According to ωB97M-V//ωB97X-D3(BJ), gaseous Cu(O2CH)2 (name: bis(formato)copper) has a Cu 3d share of the extra electron's orbital in the rearranged anion of 65 %, a Cu 4s share of the extra electron's orbital in the rearranged anion of 16 %, a O 2p share of the extra electron's orbital in the rearranged anion of 16 % and a root-mean-square radius of the extra electron's orbital in the rearranged anion of 1.3 Å.

According to ωB97M-V//ωB97X-D3(BJ), gaseous Cu(dmap)2 (name: bis(1-dimethylamino-2-propoxo)copper) has a Cu 3d share of the extra electron's orbital in the rearranged anion of 54 %, a O 2p share of the extra electron's orbital in the rearranged anion of 34 % and a root-mean-square radius of the extra electron's orbital in the rearranged anion of 1.7 Å.